Task: estimate the PET-MAD-S 1.6 (machine-learned potential) result for the tungsten selenide WSe₃ (space group Pm-3m).
Answer: atomic volume 29 Å³/atom

Task: estimate the PET-MAD-S 1.6 (machine-learned potential) result for the cesium gold copper chloride CsAuCuCl₃ (space group Ama2) (uniaxial strain ε = -0.8% along [100]).
Answer: atomic volume 29 Å³/atom

Q: What does SevenNet-0+D3(BJ) (machine-learned potential) give for ordered Ga₀.₂₅Al₀.₇₅N (space group C2/m) (-2% (001) biaxial strain)?
A: The atomic volume is 10 Å³/atom.

Q: What does DFT-PBEsol give for SiNi3 (space group Pm-3m)?
A: The atomic volume is 10 Å³/atom.

Task: estimate the PBE+D3 result for the indium aluminum antimonide In₂AlSb₃ (space group P3m1).
Answer: atomic volume 34 Å³/atom

Q: What does SevenNet-l3i5+D3(BJ) (machine-learned potential) give for InAlO3 (space group R32) (+1% biaxial strain in the (10-10) plane)?
A: The atomic volume is 11 Å³/atom.

Q: What does DFT-PBE give for Hf₃P₂S₃ (space group P-62m) (+1% (0001) biaxial strain)?
A: The atomic volume is 20 Å³/atom.

Task: estimate the DFT-PBEsol result for ordered V₅Sn₁.₅Si₁.₅ (space group P-62m) (-3.6% (10-10) biaxial strain).
Answer: atomic volume 14 Å³/atom